DFT results

1. Fm-3m Ag(111) on R-3m KPrO2(10-14): r2SCAN+rVV10 minimum atom–atom distance between film and substrate 2.34 Å, interfacial dipole 2.00 eV
2. Im-3m Li(100) on Pm-3m CsPbF3(100): r2SCAN+rVV10 minimum atom–atom distance between film and substrate 1.80 Å, interfacial dipole 0.158 eV
3. NiSi(011) on tetragonal GeO2(101), fit 2: r2SCAN+rVV10 minimum atom–atom distance between film and substrate 1.62 Å, interfacial dipole -0.470 eV
4. MgAl2O4(100) on GaAs(100), fit 2: r2SCAN+rVV10 minimum atom–atom distance between film and substrate 1.91 Å
5. TiSi2(010) (Cmcm) on BaMg2Bi2(0001): r2SCAN+rVV10 minimum atom–atom distance between film and substrate 2.70 Å, interfacial dipole 0.616 eV
6. IrO2(110) on PbClF(001): r2SCAN+rVV10 (remark: this method failed a lab check: work of separation) ideal work of separation (W_sep) 0.851 J m-2
7. HfSiS(001)/RbCl(100), fit 2: r2SCAN+rVV10 with HSE06 band edges (remark: this method failed a lab check: a barrier's change between two metals on one substrate) electron injection barrier 3.88 eV, hole injection barrier 2.41 eV
8. orthorhombic SrZrO3(010) on Ge(110), fit 4: r2SCAN+rVV10 ideal work of separation (W_sep) 0.910 J m-2, minimum atom–atom distance between film and substrate 1.89 Å, interfacial dipole -1.73 eV
9. Sc(0001) on KCl(001) (rock salt structure): r2SCAN+rVV10 (remark: this method failed a lab check: a work of adhesion's change between two substrates) separation work 0.370 J m-2, min(W_sep, 2γ_metal) 0.372 J m-2, equilibrium contact angle 139 °
10. TaO2(110) on Fe3Al(111): r2SCAN+rVV10 ideal work of separation (W_sep) 2.15 J m-2, minimum atom–atom distance between film and substrate 1.94 Å, interfacial contact potential 1.18 eV
11. N6Y5Zr (C2/m): r2SCAN volumetric mass density 6.09 g/cm^3, decomposition energy (negative if stable) -10 meV/atom, cohesion energy 6.56 eV/atom, DOS at the Fermi level 0.13 per eV per atom
12. Pnma Ni2Ge(101) on P42/mnm MnF2(110): r2SCAN+rVV10 with HSE06 band edges (remark: this method failed a lab check: a barrier's change between two metals on one substrate) electron injection barrier 2.27 eV, hole injection barrier 2.55 eV
13. ZrO2 covered by HfY: r2SCAN (remark: a learned potential made the glass; this method failed a lab check: effective work function on HfO₂) metal gate effective work function 3.64 eV
14. W0.25Mo0.75S2/SnSe2 heterobilayer: HSE06 with r2SCAN's spin-orbit shift computed band gap of SnSe2 1.45 eV, computed band gap of W0.25Mo0.75S2 2.06 eV
15. Bi2Te2S(0001) on Ta3N5(001): r2SCAN+rVV10 ideal work of separation (W_sep) 0.559 J m-2, minimum atom–atom distance between film and substrate 2.98 Å, interfacial dipole -0.306 eV
16. Ti2InN(0001) on ThO2(111), fit 2: r2SCAN+rVV10 minimum atom–atom distance between film and substrate 2.12 Å, interfacial dipole 2.56 eV